Calculated properties

MACE-MPA-0 (machine-learned potential) run on hexagonal Nb4N2O (space group P-6m2, hexagonal) finished: lowest optical phonon at the zone centre (negative if imaginary) = -277.9 cm⁻¹
MACE-MPA-0 (machine-learned potential) run on tetragonal TaWIr2 (space group P4/mmm, tetragonal) finished: lowest optical phonon at the zone centre (negative if imaginary) = 68.13 cm⁻¹
DFT (PBEsol) run on Ge2SSe, nanosheet finished: lowest optical phonon at the zone centre (negative if imaginary) = 74.89 cm⁻¹
MEAM (force field) run on MnFeNi6 (space group P4/mmm) finished: lowest optical phonon at the zone centre (negative if imaginary) = 78.08 cm⁻¹
PBE+D3(BJ) run on hexagonal AlBNSb (space group P-6m2, hexagonal), in the unit cell of AlBNAs (remark: doubtful) finished: lowest optical phonon at the zone centre (negative if imaginary) = -366.8 cm⁻¹
non-SCC DFTB (tight binding) run on alpha-cristobalite SiO2 (space group P41212), at 3 GPa finished: lowest optical phonon at the zone centre (negative if imaginary) = 70.13 cm⁻¹
PET-OMat-S (machine-learned potential) run on Al3PAs2 (space group Imm2) finished: lowest optical phonon at the zone centre (negative if imaginary) = 94.08 cm⁻¹
EAM (force field) run on trigonal Co7Cu3 (space group P3m1, trigonal) finished: lowest optical phonon at the zone centre (negative if imaginary) = 38.97 cm⁻¹